Simulation summary

compound	system	method	remark	turning-point distance for a collision energy of 1 eV [Å]	turning-point distance for a collision energy of 3 eV [Å]	turning-point distance for a collision energy of 10 eV [Å]	turning-point distance for a collision energy of 30 eV [Å]	turning-point distance for a collision energy of 100 eV [Å]	turning-point distance for a collision energy of 300 eV [Å]
isolated system of one neutral gallium atom and one neutral antimony atom	lowest electronic state found, head-on collision, by centre-of-mass energy	scalar-relativistic ωB97M-V	not checked against measurements	1.978	1.842	1.624	1.384	1.114	0.887
an isolated pair of neutral As and Te atoms	lowest electronic state found, head-on collision, by centre-of-mass energy	scalar-relativistic MP2	not checked against measurements	1.884	1.812	1.653	1.437	1.154	0.909